Calculated properties

Q: What does ωB97X-D3(BJ) give for the gas-phase protolysis Ru(EtCp)(dmpd) + CH3OH → Ru(CH3O)(EtCp) + Hdmpd (Hdmpd: 2,4-dimethyl-1,3-pentadiene, dmpd: 2,4-dimethylpentadienyl)?
A: The reaction entropy change ΔS at 298 K and a pressure of 1 bar is 67.2 J/(mol K) and the ΔZPVE from reactants to products is -5.3 kJ mol⁻¹.

Task: estimate the ωB97X-D3(BJ) result for the gas-phase ligand exchange Cu(iPr-amd) + Al(CH3)3 → Cu(CH3) + Al(iPr-amd)(CH3)2 (iPr-amd: N,N'-diisopropylacetamidinate).
Answer: reaction entropy change ΔS at 298 K and a pressure of 1 bar -27.9 J/(mol K) and ΔZPVE from reactants to products 4.7 kJ mol⁻¹

Task: estimate the ωB97X-D3(BJ) (ωB97X-V for some structures) result for the gas-phase silylation Ru(Me-amd)2(CO)2 + Si2H6 → Ru(Me-amd)(SiH3)(CO)2 + SiH3N(C(CH3)(NCH3))(CH3) (Me-amd: N,N'-dimethylacetamidinate).
Answer: reaction entropy change ΔS at 298 K and a pressure of 1 bar 21.3 J/(mol K) and ΔZPVE from reactants to products 5.3 kJ mol⁻¹

Task: estimate the ωB97X-D3(BJ) result for the abstraction reaction AlCl3 + SiCl3 → AlCl2 + SiCl4 in the gas phase.
Answer: reaction entropy change ΔS at 298 K and a pressure of 1 bar -12.0 J/(mol K) and ΔZPVE from reactants to products 0.5 kJ mol⁻¹

Q: What does ωB97X-D3(BJ) give for the gas-phase abstraction SiBr4 + CH3 → SiBr3 + CH3Br?
A: The reaction entropy change ΔS at 298 K and a pressure of 1 bar is 28.9 J/(mol K) and the ΔZPVE from reactants to products is 16.4 kJ mol⁻¹.

Task: estimate the ωB97X-D3(BJ) result for the gas-phase oxidative addition Ru(CO)4 + NH3 → RuH(NH2)(CO)4.
Answer: reaction entropy change ΔS at 298 K and a pressure of 1 bar -145.5 J/(mol K) and ΔZPVE from reactants to products 2.3 kJ mol⁻¹

Task: estimate the ωB97X-D3(BJ) result for the gas-phase reaction MoO2Br2 + SiH3NHSiH3 → MoO2(N(SiH3)2)Br + HBr (second reactant: a molecular model of an imide bridge; surface modeled: silicon nitride).
Answer: reaction entropy change ΔS at 298 K and a pressure of 1 bar -25.5 J/(mol K) and ΔZPVE from reactants to products -10.5 kJ mol⁻¹

Q: What does ωB97X-D3(BJ) give for the bimolecular gas-phase exchange TiF4 + BH3 → TiHF3 + BH2F?
A: The reaction entropy change ΔS at 298 K and a pressure of 1 bar is 26.8 J/(mol K) and the ΔZPVE from reactants to products is 1.0 kJ mol⁻¹.

Task: estimate the ωB97X-D3(BJ) result for the gas-phase reaction Al(CH3)3 + Si(OH)3(Si(OH)3) → Al(Si(OH)3)(CH3)2 + Si(OH)3(CH3) (second reactant: a molecular model of an oxygen vacancy, which is an Si-Si bond; surface modeled: silica) (remark: the pair has a much lower bound form, so the molecule may stay on the site instead).
Answer: reaction entropy change ΔS at 298 K and a pressure of 1 bar 38.5 J/(mol K) and ΔZPVE from reactants to products 0.9 kJ mol⁻¹

Task: estimate the ωB97X-D3(BJ) result for the bimolecular gas-phase exchange SiH2Cl2 + Al(CH3)3 → SiHCl2CH3 + AlH(CH3)2.
Answer: reaction entropy change ΔS at 298 K and a pressure of 1 bar 6.2 J/(mol K) and ΔZPVE from reactants to products -0.2 kJ mol⁻¹

Task: estimate the ωB97X-D3(BJ) result for the abstraction reaction NiCl2 + SiH3 → NiCl + SiH3Cl in the gas phase.
Answer: reaction entropy change ΔS at 298 K and a pressure of 1 bar -8.1 J/(mol K) and ΔZPVE from reactants to products 9.5 kJ mol⁻¹

Q: What does ωB97X-D3(BJ) give for the gas-phase reaction HCl + cyclo[CH2SiH2CH2SiH2] → CH3SiH2CH2SiH2Cl (second reactant: a molecular model of a carbosilane ring of two Si; surface modeled: a low-k organosilicate)?
A: The reaction entropy change ΔS at 298 K and a pressure of 1 bar is -115.0 J/(mol K) and the ΔZPVE from reactants to products is 16.8 kJ mol⁻¹.

Q: What does ωB97X-D3(BJ) give for the protonolysis reaction Al(CH3)2Cl + HN(CH3)2 → Al(N(CH3)2)(CH3)2 + HCl in the gas phase?
A: The reaction entropy change ΔS at 298 K and a pressure of 1 bar is -33.9 J/(mol K) and the ΔZPVE from reactants to products is -12.2 kJ mol⁻¹.

Q: What does ωB97X-D3(BJ) give for the gas-phase abstraction Ni(tmeda)Cl2 + H → Ni(CH3N(CH2)CH2CH2N(CH3)CH3)Cl2 + H2 (tmeda: tetramethylethylenediamine) (remark: spin-contaminated)?
A: The reaction entropy change ΔS at 298 K and a pressure of 1 bar is 16.4 J/(mol K) and the ΔZPVE from reactants to products is -6.6 kJ mol⁻¹.

Q: What does ωB97X-D3(BJ) give for the abstraction reaction GeCl2 + SiH3 → GeCl + SiH3Cl in the gas phase?
A: The reaction entropy change ΔS at 298 K and a pressure of 1 bar is -15.7 J/(mol K) and the ΔZPVE from reactants to products is 10.0 kJ mol⁻¹.

Q: What does ωB97X-D3(BJ) give for the gas-phase reaction MoCl5 + Si(NH2)(OSiH3)3 → Mo(NH2)Cl4 + SiCl(OSiH3)3 (second reactant: a molecular model of an amino group on oxide; surface modeled: silicon oxynitride)?
A: The reaction entropy change ΔS at 298 K and a pressure of 1 bar is -0.5 J/(mol K) and the ΔZPVE from reactants to products is 1.8 kJ mol⁻¹.